Computed values

[r2SCAN molecular dynamics] Si(111), with one H on each top Si atom, then modified (H replaced by I: 7.8 per nm²), recoil ejection of I from the surface, kick along the outward normal to the I atom, which has 1 I-Si bond to the surface and is outermost, 1.15 nm² cell at 0 K, one trajectory after a recoil of 3.238 eV: maximum attractive force on the departing I atom = 1.68 eV/Å, I height change z − z0 at the peak restoring force = 0.50 Å, ejection angle from the surface normal as the I clears the surface = 0 °, kinetic energy of I parallel to the surface at the moment of escape = 0.00 eV, Ek(slab) when the I gets clear of the surface = 0.60 eV, max. displacement in the slab as the I gets clear = 0.33 Å